DFT results

* Sr3ZnN2O (P4/mmm): PET-OMAD-S (machine-learned potential) VRH shear modulus G 42.83 GPa, Young's modulus E in the Hill approximation 107.9 GPa, elastic tensor component C$_{11}$ 127.2 GPa, elastic tensor component C$_{12}$ 41.13 GPa, elastic tensor component C$_{13}$ 36.29 GPa, elastic tensor component C$_{33}$ 202.9 GPa
* In1 Sn1 (C2/m): DFT-LDA computed energy band gap 0.00 eV; vs lab value: In1 Sn1 (phase not stated): band gap = 0 eV (a metal, no gap)
* SrCa3Sn2O8 (Pm): r2SCAN+rVV10 volume 13.3 Å³/atom
* O6 Pb1 Sn1 Sr2 (Cm): vdW-DF volume 17.2 Å³/atom
* Al3 Cu1 Y2 (P3m1): SG4 volume 20.1 Å³/atom
* Ag1 Sc1 Ti1 (P4/nmm): PET-OMAD-S (machine-learned potential) VRH shear modulus G 40.68 GPa, Young's modulus E in the Hill approximation 105.8 GPa, elastic tensor component C$_{11}$ 130.4 GPa, elastic tensor component C$_{12}$ 49.62 GPa, elastic tensor component C$_{13}$ 78.47 GPa, elastic tensor component C$_{33}$ 123.5 GPa
* Co1 Zn3 (I4/mmm), on the lattice of CoPt3: DFT-LDA density of electronic states g(E) within roughly 0.2 eV on either side of the Fermi level 0.738 states/eV per atom, Fermi-surface average of v$_F$ 3.557 10⁵ m/s, largest on-site spin moment 0.000 Bohr magnetons
* Hf1 O4 Ti1 (I4$_1$/amd): r2SCANh computed minimum direct band gap 4.952 eV
* Sc2PN (R-3m): SCAN formation energy per atom -1.76 eV/atom
* Au2 In1 Sb2 Sn1 (R3m): DFT (PBEsol) density of electronic states g(E) within roughly 0.2 eV on either side of the Fermi level 0.444 states/eV per atom, VRH shear modulus G 7.27 GPa, Young's modulus E in the Hill approximation 21.15 GPa, elastic tensor component C$_{11}$ 89.82 GPa, elastic tensor component C$_{12}$ 71.44 GPa, elastic tensor component C$_{13}$ 77.37 GPa
* Ca1 Mn1 P2 Rh1 (I$\bar{4}$m2), -1% uniaxial strain along [100]: DFT (r2SCAN) c lattice constant 9.911 Å, mass per unit volume 5.613 g/cc, average nearest-neighbor distance 2.434 Å, minimum distance from Mn to its nearest neighbors 2.270 Å, maximum distance from Mn to its first-shell neighbors 2.287 Å, mean lateral strain ε$_{lat}$ 0.346 %
* BaCa2C3N6 (C2/m): DFT (PBEsol) electron effective mass m* 0.59 m0